HSE06+BSE gives β-tellurium trioxide (-2.4% strain applied along the [0001] axis) a binding energy E_bind of the lowest momentum-direct exciton of 0.383 eV and a real part of the complex refractive index at 589 nm with excitonic effects of 2.180.
GGA-PBEsol gives ZnMgCu7Ca3 (space group #160) a computed bandgap energy of 0.00 eV.
HSE06 gives TiGeO4 (space group #12) (ordering with C2/m symmetry, 75% of pairs unlike) a computed bandgap energy of 4.57 eV.
AM05 predicts that quartz-type germanium dioxide (-3% [0001] uniaxial strain, lateral dimensions fixed) (remark: doubtful) has a m_h* (harmonic average over directions) of 4.081 mₑ.
r²SCAN gives Al7P5Sb2 (space group #160) an E_form of -0.53 eV per atom.
GGA-PBEsol gives Fe7Pd9 (space group I4/mmm) (-0.5% biaxial strain in the (110) plane) (remark: not the ground state) an average DOS within approximately ±0.4 eV of the Fermi level of 1.493 states/eV per atom, a spin polarisation of the electronic states near the Fermi level of -12.87 %, a largest atomic spin magnetic moment of 2.961 μB, an energy difference ΔE with respect to the unstrained lattice of 0.555 meV atom⁻¹ and a mean biaxial stress (tension positive) of -1.543 GPa.
rVV10 predicts that γ-indium monoselenide has an average volume per atom of 30.6 Å³/atom.
LDA predicts that ordered NbMo0.5W0.5S3Se (space group #1) (-1% isotropic strain within the (001) plane) has an average DOS within approximately ±0.4 eV of the Fermi level of 0.487 states/eV per atom.
r²SCAN predicts that AlCu4Sc5 (space group #123) (+4.5% strain applied along the [100] axis) has an average volume per atom of 17.7 Å³/atom.
RPA@PBEsol gives SnZn3 (space group Pm-3m) (remark: doubtful: it includes the strain energy of another functional's geometry) an E_form of 0.11 eV per atom.
LDA gives GaAu4Y (space group #65) (remark: doubtful: it includes the strain energy of another functional's geometry) an E_form of -0.49 eV per atom.
MS-B86bl gives Pr2O2Te (space group P-3m1) a magnetization M of 0.80 μB/atom.
HSE06 predicts that SrAg2S2 (space group P-3m1) has a computed bandgap energy of 1.79 eV.
rVV10 predicts that C10H10Br4N2Pt (space group #12) (strained +1.5% in shear between [001] and [010]) has an effective mass of electrons of 2.78 mₑ.
r²SCAN gives ordered Mg0.5Hg0.25Cd0.25Se (space group #157) an effective mass of electrons of 0.12 mₑ.
GGA-PBEsol predicts that FeK2Se2 (space group #72) has a magnetization M of 0.80 μB/atom.